Compound & Space group & Case & Functional & Remark & Result & experiment \\
\hline
InAlPAs & Pmm2, orthorhombic & - & DFT (PBE) & - & density ρ 4.141 g/cc; mean nearest-neighbour distance 2.476 Å; a-axis lattice constant 4.106 Å; b-axis length 4.136 Å; cell length c 5.849 Å; mean Al-site bond distance (CN = 4) 2.453 Å & - \\
α-quartz SiO$_{2}$ & - & -3% biaxial (0001) strain at constant perpendicular cell length & HSE06@PBE & - & computed band-gap energy 7.88 eV & unstrained SiO2 (quartz, P3121): band gap = 9.0 eV (approximate) \\
PtPd$_{2}$NiSi$_{4}$ & Pm, monoclinic & (001)-plane biaxial strain: +2% & DFT (PBE) & - & mean atomic volume 14.8 A^3/atom & - \\
ReSeTe & - & two-dimensional crystal & r2SCAN meta-GGA & doubtful & E$_{vac}$ − E$_{F}$ 3.52 eV & - \\